DFT results

According to r2SCAN meta-GGA, GaGeO3 (space group Cc) has a bulk modulus K of 74 GPa. At the r²SCAN+rVV10 level, La4Sb2Te (space group I4/mmm) shows a hyperbolic bandwidth of 0.00 eV, a C* (CIE L*C*h) of 2, a color coordinate L* of 65, a CIELAB red–green component of 0.00, a b* value of 2 and a lowest of the three principal plasma energies of 1.36 eV.